Within r2SCAN + T-matrix and Boltzmann transport, a platinum-for-carbon substitution (Pt_{C}) in 4H-silicon carbide (No. 186) (4H polytype, quasicubic carbon site, +2 charge state, defect density 1 × 10²⁰ cm⁻³, relaxation time approximation at 300 K without phonon-electron scattering) (remark: this method missed its lab check on dopants that give free carriers; the defect's scattering is probably a little low) is found to have a phonon frequency at 50% thermal conductivity accumulation of 5.6 THz and a phonon mean free path at 50% cumulative thermal conductivity of 110 nm.